| formula | system | method | remark | net s spin on the atom (in its PAW sphere) [electrons] | net p spin on the atom (in its PAW sphere) [electrons] |
|---|---|---|---|---|---|
| InGaZnO₄ with an amorphous structure | O atom (neighbours Ga at 1.82 Å (which has 4 O), Zn at 1.92 Å (3 O), Zn at 2.11 Å (6 O), Zn at 2.14 Å (5 O); 5.15 Å from the defect) at an O vacancy holding one H (charge 0; as H on metal; the missing O was bonded to 3 In and 1 Ga; nearest metals Ga at 1.7 Å, In at 2.0 Å, In at 2.3 Å, In at 2.5 Å and Ga at 3.4 Å) | HSE06 on r2SCAN geometries | a learned potential made the glass; this form is never the stable one in HSE06 | 0.006 | 0.052 |